Simulation summary

| formula | symmetry | case | method | remark | E<sub>surf</sub> [J/m²] |
|---|---|---|---|---|---|
| (10-2) Ga<sub>9</sub>As<sub>8</sub>N surface | P1 | - | r2SCAN meta-GGA | - | 0.66 |
| BeZrN2 | P3m1 | (11-20) surface | r2SCAN meta-GGA | - | 1.38 |
| (10-11) Sr<sub>10</sub>V<sub>6</sub>O<sub>25</sub> surface | P-6 | - | r2SCAN+rVV10 | - | 0.87 |
| (101) Sr<sub>2</sub>PdO<sub>3</sub> surface | Pmm2 | - | r2SCAN+rVV10 | - | 1.18 |
| (12-1) Li<sub>3</sub>MgNbO<sub>5</sub> surface | P-1 | - | r2SCAN meta-GGA | - | 1.05 |
| GeMoO4 | P21/c | (110) surface | r2SCAN+U | - | 1.39 |
| (101) Cs<sub>2</sub>NaYBr<sub>6</sub> surface | I4/m | - | r2SCAN meta-GGA | - | 0.20 |
| beta-MgCl2 | P-3m1 | (0001) surface | r2SCAN+rVV10 | - | 0.10 |
| (021) Nb<sub>5</sub>Ge<sub>3</sub>B surface | Pnma | - | r2SCAN meta-GGA | - | 1.86 |
| (01-15) ordered Na<sub>0.5</sub>Li<sub>0.5</sub>BiTeSe surface | R-3m | - | r2SCAN+rVV10 | - | 0.43 |
| MgCoGa4 | Pmma | (211) surface, no spin | r2SCAN+rVV10 | - | 1.20 |
| (211) half-Heusler LiMgSb surface | - | - | r2SCAN meta-GGA | - | 0.71 |
| (1 0 2)-oriented orthorhombic Cl5Cs2Nd surface | Pnma, No. 62 | - | r2SCAN+rVV10 | - | 0.20 |
| (0001) Nb<sub>4</sub>Sn<sub>2</sub>C<sub>3</sub> surface | P-3m1 | - | r2SCAN+rVV10 | - | 0.48 |
| (10-11) La<sub>3</sub>AlN surface | P6<sub>3</sub>/mmc | - | r2SCAN meta-GGA | - | 0.91 |
| (012) Ba<sub>4</sub>Sr<sub>4</sub>Ca<sub>4</sub>H<sub>5</sub>F<sub>19</sub> surface | C2 | - | r2SCAN meta-GGA | may be polar | 0.64 |
| Ca16Bi12Sc15NbS20 | R3m | (01-15) surface | r2SCAN+rVV10 | - | 0.80 |
| (210) Ba<sub>2</sub>PbTiO<sub>6</sub> surface | Fm-3m | - | r2SCAN+rVV10 | - | 1.23 |
| (01-12) Be<sub>6</sub>BN<sub>4</sub> surface | R3m | - | r2SCAN meta-GGA | may be polar | 1.55 |
| (010) Sc<sub>4</sub>Hf<sub>9</sub>S<sub>24</sub> surface | C2/m | - | r2SCAN+rVV10 | - | 0.95 |
| (011) Pd<sub>5</sub>Pb<sub>3</sub> surface | Pmmn | - | r2SCAN meta-GGA | - | 0.83 |
| (20-1) ordered CuInSe<sub>1.5</sub>S<sub>0.5</sub> surface | C2 | - | r2SCAN meta-GGA | - | 0.45 |
| (100) Na<sub>2</sub>CS<sub>3</sub> surface | C2/c | - | r2SCAN+rVV10 | - | 0.26 |
| (111) Zr<sub>5</sub>W<sub>3</sub>Re<sub>4</sub>Si<sub>6</sub> surface | Amm2 | - | r2SCAN meta-GGA | - | 2.63 |
| (201) LaGa<sub>6</sub> surface | C2/m | - | r2SCAN meta-GGA | - | 0.63 |
| Cs2PbSe2 | P21/c | (011) surface | r2SCAN+rVV10 | perhaps lowered by a distortion | 0.20 |
| (331) cubic pyrochlore AgSbO<sub>3</sub> surface | - | - | r2SCAN meta-GGA | may be polar | 1.33 |
| (0001) BaSrSiO<sub>4</sub> surface | P3 | - | r2SCAN meta-GGA | - | 0.86 |
| (12-31) Nd<sub>14</sub>O<sub>20</sub>Se surface | P-3 | - | r2SCAN+U | - | 0.81 |
| YCu2ScS4 | P21/m | (001) surface | r2SCAN meta-GGA | - | 0.56 |
| Mn4Rh6O19 | P-1 | (010) surface | r2SCAN meta-GGA | - | 1.61 |
| (102) Ti<sub>3</sub>W<sub>3</sub>Be<sub>4</sub>Si<sub>2</sub> surface | Amm2 | - | r2SCAN meta-GGA | - | 3.04 |